{"compound": "monoclinic Pb₁₂O₁₇", "space_group": "#10", "method": "DFT (r2SCAN)", "net magnetization [μB/atom]": 0.00}
{"compound": "monoclinic Sc₃O₄F", "space_group": "#9", "method": "DFT (r2SCAN)", "net magnetization [μB/atom]": 0.00}
{"compound": "monoclinic AlCa₂SbO₆", "space_group": "#14", "method": "DFT (r2SCAN)", "net magnetization [μB/atom]": 0.00}
{"compound": "monoclinic Mn₂Li₂O₇", "space_group": "#15", "method": "r2SCAN+rVV10", "remark": "the magnetic order is undecided", "net magnetization [μB/atom]": 0.18}
{"compound": "orthorhombic GaOF", "space_group": "#59", "method": "optB86b-vdW", "net magnetization [μB/atom]": 0.00}
{"compound": "SrBi3Te4", "space_group": "Pm-3m", "method": "r2SCAN+rVV10", "net magnetization [μB/atom]": 0.00}
{"compound": "monoclinic GeSi₁₁As", "space_group": "#8", "method": "hybrid DFT (HSE06)", "net magnetization [μB/atom]": 0.00}
{"compound": "hexagonal YSi₂", "method": "DFT (r2SCAN)", "net magnetization [μB/atom]": 0.00}
{"compound": "Sr2GaNbO6", "space_group": "I4/m", "method": "DFT (r2SCAN)", "net magnetization [μB/atom]": 0.00}
{"compound": "monoclinic Sc₃CO₂", "space_group": "#15", "method": "DFT-PBEsol", "net magnetization [μB/atom]": 0.00}
{"compound": "monoclinic WZnPbCaO₆", "space_group": "#7", "method": "r2SCAN+rVV10", "net magnetization [μB/atom]": 0.00}
{"compound": "hexagonal Cu₈NiP₃", "space_group": "#173", "method": "DFT (r2SCAN)", "net magnetization [μB/atom]": 0.00}